| Formula | Case | Method | Remark | Estimated residual outward kinetic energy of H2O after escape, for a recoil energy of 1.59 eV [eV] |
|---|---|---|---|---|
| hydroxylated monoclinic HfO2(-111), with 2.3 terminal OH, 2.3 bridging OH and 2.3 H2O per nm² | recoil ejection of H2O from the surface, whole H2O group kicked along the outward surface normal, 1 O–Hf bond to the surface, group's O atom 0.25 Å below the topmost atom, 1.31 nm² cell, 0 K | r2SCAN molecular dynamics | not checked against measurements; may be off, as the trajectory didn't conserve energy well | 0.06 |